## HfFe2Pd8 (space group C2/m)
r2SCAN results
hafnium 5d density of states at the Fermi energy per eV per hafnium atom: 0.54
iron 3d density of states at the Fermi energy per eV per iron atom: 0.82
palladium 4d density of states at the Fermi energy per eV per palladium atom: 0.27

## CdZnO2 (space group P3m1)
r2SCAN results
bulk elastic modulus: 120 GPa

## Rb4RuO5 (space group C2)
r2SCAN results
average QTAIM charge of Rb: 0.84 e
average QTAIM charge of Ru: 2.13 e
average QTAIM charge of O: -1.10 e

## Y4IrAl3 (space group Pmm2)
r2SCAN results
shortest Ir–Al bond length: 2.61 Å
nearest-neighbour spacing d(Al–Al): 2.67 Å
shortest Y–Ir bond length: 2.92 Å
shortest Y–Al bond length: 3.00 Å

## Hf3Zr4Co2 (space group C2/m)
r2SCAN results
unscreened Drude plasma frequency ħω_p: 2.54 eV
smallest eigenvalue of the unscreened plasma frequency tensor: 1.88 eV
lowest plasmon frequency: 16.65 eV
percentage of solar radiation absorbed by an opaque slab: 41 %
daylight transmittance of a 10 nm film: 21 %
width of the hyperbolic region: 0.00 eV

## MnTi2F9 (space group C2/m)
r2SCAN+U results
Mn local moment: 4.24 μB
Ti local moment: 0.39 μB

## Na3Sr7Pt2 (space group Cmmm)
r2SCAN results
D(EF): 0.47 per eV per atom

## La5Au2In (space group I4/mcm)
r2SCAN results
cell volume per atom: 31.2 Å³/atom